At the TM level, HfVS4 (C2/m, #12) shows a net moment of 0.2 μB per atom. According to MS-B86bl, LaIrSbO6 (P-31c) has a net moment of 0.1 μB per atom. According to DFT-PBEsol, cubic SrMn7O12 has a net moment of 1.3 μB per atom. According to DFT (r2SCAN), Ba2VO3H (Immm, #71) (under 6 GPa) has a net moment of 0.0 μB per atom.